{"compound": "the reaction RuF5* + AlH2* → RuF4* + AlH2F* on Ru(0001)", "method": "r2SCAN+rVV10//rev-vdW-DF2", "remark": "this method puts whole depositions too far uphill", "reaction energy (each species adsorbed separately) [eV]": -2.29}
{"compound": "dissociation of adsorbed SiHN(CH3)2 into adsorbed SiN(CH3)2 and H on Mo(110)", "method": "RPBE//rev-vdW-DF2", "remark": "not checked against measurements", "reaction energy (each species adsorbed separately) [eV]": -0.38}
{"compound": "SiOCH model surface of methylated a-SiO2 (2.8 Si-CH3/nm², 1.4 OH/nm²)", "system": "reaction [C2H3O2]* + RuCpEt(CO)2 → [C2H3O2]Ru(C5H5)Et(CO)* + CO (RuCpEt(CO)2 = dicarbonyl(cyclopentadienyl)(ethyl)ruthenium) at a full inhibitor layer of acetic acid (bound by AcOH + OH* → C2H3O2* + H2O; 0.7 per nm²), 1.45 nm² surface unit cell", "method": "ωB97M-V//r2SCAN+rVV10", "remark": "not checked against measurements; one patch of a glass that a learned potential made; the slab may have a lower form", "reaction energy (from the separated reactants to the adsorbed products) [eV]": 1.01, "reaction energy (from the separated reactants to the separated products) [eV]": 1.24}